DFT results

Within PBEsol, the point defect S_As in La2PdZnAs2O2 (P-4m2) (1 out of 8) is found to have a ΔE_sub of -0.95 eV.
The point defect Au_Mg in MgLa2MoO6 (C2/m) (1 out of 4) was studied in HSEsol, where its density of electronic states g(E) within roughly 0.4 eV on either side of the Fermi level equals 0.071 states/eV per atom, its spin polarisation near the Fermi level equals 100 %, its total magnetization of the cell equals 7 μ_B and its largest atomic spin magnetic moment equals 1.091 μ_B.
the LaYGa2 (110) surface (P4/mmm) (10.2 Å thin film) was studied in optB88-vdW, where its vacuum work function equals 3.31 eV.
The neutral point defect S_i in Pb4SnS4Se (Cm) (supercell of 30 atoms) was studied in r2SCAN0, where its calculated largest E_g near the Fermi energy equals 1.231 eV and its calculated HOMO-LUMO gap equals 1.231 eV.
The neutral point defect Va_Sc (next to 3 Co, 4 Pd, 6 Sc and 1 Zn) in Sc4CoPd2Zn (R-3m) (supercell of 32 atoms) was studied in r2SCAN, where its density of electronic states g(E) within roughly 0.4 eV on either side of the Fermi level equals 0.584 states/eV per atom.
Within r2SCAN, the neutral point defect Ti_Nb (site 2 of 3) in Nb3TiC2Ge2 (P3m1) (supercell of 32 atoms) is found to have an avg. 1NN radial relaxation around the defect (+ outward, − inward) of -0.036 Å and a largest host-atom relaxation distance of 0.037 Å.
The neutral point defect Va_Ta (5-fold site) in Ta2TiC2Si (I4mm) (30-atom supercell, elemental reference states) was studied in r2SCAN+SOC, where its formation enthalpy equals 7.58 eV.
Within HSE06, the point defect Pb_Tl in Fr2TlRhF6 (Fm-3m) (1 out of 4) (remark: doubtful: it includes the strain energy of another functional's geometry) is found to have a ΔE_sub of 1.48 eV.